crystal; symmetry; case; method; result
Zn2IrRuMg2; Amm2, No. 38; (1+1) SL; LDA; net magnetic moment μ 0.04 μ_B/atom
Sn2Mg2SbPAs2; P1, No. 1; (2+2) SL; HSE; effective mass of electrons 0.10 mₑ
SiGeO4; P222_1, No. 17; (2+2) SL; r2SCANh; calculated E_gap 6.24 eV
CoRu2Sc3; Cmmm, No. 65; -; GGA-PBEsol; near-Fermi-level density of states (DOS, window half-width ≈ 0.4 eV) 0.853 states/eV per atom
Ga2ZnCoSc4; R-3m, No. 166; -; PBEsol+DMFT; calculated E_gap 0.00 eV
Te2Se; -; ultrathin sheet, 180°-twisted bilayer, Te-on-Se stacking; r2SCAN+D3(BJ); binding energy per unit area between the two layers 0.204 J m-2
MgAgSr2; P2_1/m, No. 11; -; r2SCAN+D3(BJ); calculated E_gap 0.00 eV
CuIn; P6_3/mmc, No. 194; -; LDA; near-Fermi-level density of states (DOS, window half-width ≈ 0.4 eV) 0.429 states/eV per atom
AuPdVTa5; Pmm2, No. 25; (1+1) SL; r²SCAN; "near-Fermi-level density of states (DOS, window half-width ≈ 0.4 eV) 0.886 states/eV per atom; spin polarization around the Fermi energy 17.36 %; largest local magnetic moment (spin contribution) 1.377 μB"
SiP; -; sheet, two layers, parallel, P over P; HSE06+D3; E_vac − E_CBM 4.36 eV
Ni3Cu; Imm2; -; GGA-PBEsol; net magnetic moment μ 0.36 μ_B/atom
AgCoWTi; Pm, No. 6; -; r²SCAN; average volume per atom 14.9 Å3/atom
HfZr2GeO8; P-1, No. 2; (2+2) SL; r²SCAN; median optical transition energy 9.084 eV
TiPt4; R-3m; -; SevenNet-0 (machine-learned potential); average volume per atom 15.5 Å3/atom
MoWCo8Pt2; Pmn21; 2 + 2 superlattice; GGA-PBEsol; average volume per atom 11.6 Å3/atom
Bi2Pt4CaBaSb2; Pm, No. 6; (1+1) SL; PET-MAD-S 1.6 (machine-learned potential); "isotropic shear modulus μ (Hill approximation) 16.52 GPa; E_VRH 46.40 GPa; max. Γ phonon freq. (computed cell) 190.8 cm⁻¹; Voigt-Reuss-Hill Poisson ratio ν_VRH 0.404; longitudinal sound velocity v_l (polycrystalline) 3.063 km s⁻¹; aggregate shear-wave velocity V_S 1.227 km s⁻¹"
AuPd2Ni2; Pmmm, No. 47; (1+1) SL; EAM (force field); average volume per atom 13.9 Å3/atom
Au2Cd4Pd; P-4m2, No. 115; -; rSCAN; near-Fermi-level density of states (DOS, window half-width ≈ 0.4 eV) 0.320 states/eV per atom
CdSSe2; C2/m; -; rVV10; near-Fermi-level density of states (DOS, window half-width ≈ 0.4 eV) 0.132 states/eV per atom
MoVB3; Amm2, No. 38; (1+1) SL; MACE-MPA-0 (machine-learned potential); "isotropic shear modulus μ (Hill approximation) 221.2 GPa; E_VRH 546.8 GPa; max. Γ phonon freq. (computed cell) 898.0 cm⁻¹; Voigt-Reuss-Hill Poisson ratio ν_VRH 0.236; longitudinal sound velocity v_l (polycrystalline) 9.766 km s⁻¹; aggregate shear-wave velocity V_S 5.742 km s⁻¹"
Ga2S2Te; I4_1md, No. 109; -; GGA-PBEsol; "threshold energy for strong absorption (10 per micrometer) 2.452 eV; reflectance R at λ = 589 nm 29.02 %; real part of the complex refractive index at 589 nm 3.335; extinction coefficient k at 589 nm 0.040; real part of the complex refractive index at 193 nm 1.955; extinction coefficient k at 193 nm 1.999"
AuPO2; Pm; -; HSE06+D3; average volume per atom 15.5 Å3/atom
AuAgTi6; Pm-3, No. 200; (1+1) SL; BEEF-vdW; near-Fermi-level density of states (DOS, window half-width ≈ 0.4 eV) 1.286 states/eV per atom
Zn3NiGd2; Pmm2, No. 25; -; PET-OMat-S (machine-learned potential); heat of formation -0.39 eV/atom